DFT results

crystal	symmetry	system	functional	remark	result	experiment
MnCoSi	Pnma	-	rVV10	-	net magnetization 1.0 Bohr magnetons per atom	-
scandium indium nitride ScInN2	No. 65	1 + 1 superlattice	HSE06	-	photon energy at which the absorption coefficient reaches 10 μm⁻¹ 4.204 eV; reflectance R at λ = 589 nm 16.13 %; index of refraction n for 589 nm light 2.342; extinction coefficient κ (λ = 589 nm) 0.000; index of refraction n for 193 nm light 2.736; extinction coefficient κ (λ = 193 nm) 1.478	-
Mg2Sn2SbPAs2	No. 1	2 + 2 superlattice	MS-B86bl	-	directionally averaged hole effective mass (harmonic mean) 0.180 m_e	-
Zr2Nb2AlGa	P4mm	1 + 1 superlattice	SG4	-	ΔH_f -0.4 eV atom⁻¹	-
InGaSe2	-	sheet	HSE06+D3(BJ)	doubtful	electron affinity χ 3.9 eV	-
VSe2H	-	two-dimensional crystal, two layers, turned 180°, Se over H	MACE-MPA-0+D3(BJ) (machine-learned potential)	-	bilayer E_bind per unit area 0.514 J/m2	-
ScTaN2	R3m	-	r²SCAN	-	volume per atom 11 Å3/atom	-
SrAsH	No. 160	-	PBEsol	-	ΔH_f -0.7 eV atom⁻¹	-
Co2CuPtNi2Si6	No. 6	1 + 1 superlattice	PET-OMat-S (machine-learned potential)	-	bulk modulus K 158 GPa	-
PbAt2	-	two-dimensional crystal, two layers, turned 180°, At over At	HSE06	-	electron affinity χ 3.7 eV	-
WSe2	R-3m	-	HSE06	-	computed energy band gap 0.0 eV	WSe2 (phase not stated): band gap = 1.2 eV (layer-type structure)
Pd2AgGa	P4/mmm	-	HSE06	-	ΔH_f -0.6 eV atom⁻¹	-
lanthanum yttrium iron carbide LaYFe2C4	No. 1	2 + 2 superlattice	r²SCAN	doubtful	volume per atom 13 Å3/atom	-
Ge2AsP	No. 38	3 + 3 superlattice	PBEsol	-	ΔH_f 0.0 eV atom⁻¹	-
Fe2CoNi intermetallic	No. 47	-	LDA	-	DOS near E_F (about ±0.4 eV) 1.478 states/eV per atom; spin polarization P close to the Fermi level 22.39 %; highest spin moment of any atom 1.861 μB	-
Rh5Sn	Cmmm	-	PBEsol	-	volume per atom 14 Å3/atom	-
SnSiO4	No. 65	-	SevenNet-l3i5 (machine-learned potential)	-	ΔH_f -2.0 eV atom⁻¹	-
AuCO3	No. 167	-	AM05	-	computed energy band gap 0.0 eV	-
Sr2Fe2Bi2N	C2/m	-	HSE06	not the ground state; doubtful: it includes the strain energy of another functional's geometry	ΔH_f -0.3 eV atom⁻¹	-
Cu4Ge2Se3S3	No. 25	2 + 2 superlattice	PBEsol	-	DOS near E_F (about ±0.4 eV) 0.172 states/eV per atom	-
zirconium gallium nitride Zr3GaN	No. 63	-	WC	-	DOS near E_F (about ±0.4 eV) 0.612 states/eV per atom	-
sodium thulium selenide NaTmSe2	No. 166	-	rMS-RPBEl	-	DOS near E_F (about ±0.4 eV) 0.879 states/eV per atom; spin polarization P close to the Fermi level -80.47 %; highest spin moment of any atom 1.715 μB	-
calcium uranium silicide CaUSi4	No. 119	1 + 1 superlattice	PBEsol	-	volume per atom 18 Å3/atom	-
RbKO2	Aem2	1 + 1 superlattice	PBEsol	doubtful	directionally averaged hole effective mass (harmonic mean) 6.362 m_e	-
trinickel silicide (Ni3Si)	No. 221	-	SCAN+rVV10	-	computed energy band gap 0.0 eV	band gap = 0 eV (metallic, no gap)
AgCuGa2Se2Te2	No. 5	-	HSE06	-	volume per atom 26 Å3/atom	-
strontium nickel germanide SrNi2Ge	No. 166	-	SOGGA	doubtful: it includes the strain energy of another functional's geometry	ΔH_f -0.4 eV atom⁻¹	-
palladium selenide Pd3Se	No. 63	-	r2SCAN+SOC	-	DOS near E_F (about ±0.4 eV) 0.520 states/eV per atom	-
HfTiI5Br	Amm2	2 + 2 superlattice	HSE06+D3(BJ)	doubtful	highest spin moment of any atom 1.082 μB	-
Ta4VW intermetallic	No. 47	1 + 1 superlattice	PBEsol	-	ΔH_f 0.0 eV atom⁻¹	-
LaPd2SbAs	No. 129	-	LDA	-	computed energy band gap 0.0 eV	-
barium tin lead oxide Ba2SnPbO6	No. 123	2 + 2 superlattice	PBEsol	-	computed energy band gap 0.0 eV	-